First-principles data

Zr15WN16 (P-6m2), (20-21) surface by DFT-r2SCAN → specific surface energy 2.16 J/m2
triclinic LiCuAl₂Ge₄N₈ (P1, triclinic), (11̄0) face by DFT-r2SCAN (remark: may be polar) → specific surface energy 1.95 J/m2
monoclinic Li₂Ta₅Ru₃Ir₃Al₂Sn₃ (C2, monoclinic), (101) face by DFT-r2SCAN → specific surface energy 2.22 J/m2
tetragonal TiMoSb (I4/mmm, tetragonal), (001) face by DFT-r2SCAN → specific surface energy 0.70 J/m2
monoclinic Sc₈Co₂Ru (C2/m, monoclinic), (201) face, spin-unpolarized by r2SCAN+rVV10 → specific surface energy 1.40 J/m2
tetragonal Zr₅Ge₄ (P4₁2₁2, tetragonal), (211) face by DFT-r2SCAN → specific surface energy 1.82 J/m2
cubic Ba₂GaTaO₆ (Fm3̄m, cubic), (110) face by DFT-r2SCAN → specific surface energy 1.21 J/m2
monoclinic La₂TiVO₆ (P2₁/c, monoclinic), (111) face by r2SCAN+U → specific surface energy 1.29 J/m2
monoclinic ordered Sb₂Te₀.₅Se₂.₅ (C2/m, monoclinic), (100) face by r2SCAN+rVV10 → specific surface energy 0.16 J/m2
orthorhombic Ti₃BN (Cmcm, orthorhombic), (130) face by DFT-PBEsol → specific surface energy 2.38 J/m2
eta2-CuAl, (010) face by DFT-r2SCAN → specific surface energy 1.40 J/m2
monoclinic Co₄Sc₃Cr₂V₃O₁₆ (P2₁, monoclinic), (111) face by DFT-r2SCAN → specific surface energy 1.64 J/m2
rhombohedral Ti₂MnCo₃ (R3̄m, rhombohedral), (112̄6) face by DFT-r2SCAN → specific surface energy 2.50 J/m2
rhombohedral Tl₃SbS₃ (R3m, rhombohedral), (123̄2) face by r2SCAN+rVV10 → specific surface energy 0.35 J/m2
monoclinic Rb₂NiTe₂ (C2/m, monoclinic), (121̄) face, spin-unpolarized by r2SCAN+rVV10 → specific surface energy 0.39 J/m2
La2RuN3 (Immm), (101) surface by DFT-r2SCAN → specific surface energy 1.32 J/m2
monoclinic NiScO₃ (P2₁/c, monoclinic), (001) face by DFT-r2SCAN (remark: may be polar) → specific surface energy 1.71 J/m2
Y11AgTa4O28 (P2), (100) surface by DFT-r2SCAN → specific surface energy 1.17 J/m2
BaSrAlTaO6 (P63/mmc), (11-20) surface by DFT-r2SCAN → specific surface energy 1.52 J/m2
trigonal Cu₂SiSe₃ (P3₁, trigonal), (101̄0) face by DFT-r2SCAN → specific surface energy 0.39 J/m2
monoclinic Fe₂NiPt₂Al (P2/m, monoclinic), (101̄) face by DFT-r2SCAN → specific surface energy 1.95 J/m2
LuTi2Ni4Pd5 (P4/mmm), (001) surface, no spin by DFT-r2SCAN → specific surface energy 1.95 J/m2
orthorhombic ordered Mg₀.₅Zn₀.₅As₂ (F222, orthorhombic), (010) face by DFT-r2SCAN (remark: may be polar) → specific surface energy 0.98 J/m2
rhombohedral Cs₃C₈ (R3̄m, rhombohedral), (0001) face by r2SCAN+rVV10 → specific surface energy 0.12 J/m2
CaIn2O4 (P4122), (110) surface by DFT-r2SCAN → specific surface energy 1.08 J/m2
trigonal GaTeBr (P3m1, trigonal), (0001) face by r2SCAN+D4 → specific surface energy 0.14 J/m2
orthorhombic BaGa₂Se₄ (Cccm, orthorhombic), (011) face by DFT-r2SCAN → specific surface energy 0.26 J/m2
monoclinic Cs₃AsO (Cm, monoclinic), (201) face by DFT-r2SCAN (remark: may be polar) → specific surface energy 0.17 J/m2
Zr2WRe3 (R-3), (02-21) surface by DFT-r2SCAN → specific surface energy 3.11 J/m2
monoclinic CuTaO₃ (P2₁/c, monoclinic), (100) face by r2SCAN+U+rVV10 → specific surface energy 1.26 J/m2
rhombohedral BaThAl (R3̄m, rhombohedral), (0001) face by r2SCAN+rVV10 → specific surface energy 0.43 J/m2
hexagonal La₂Y₃Si₃C (P6₃/mcm, hexagonal), (202̄1) face by DFT-r2SCAN → specific surface energy 0.91 J/m2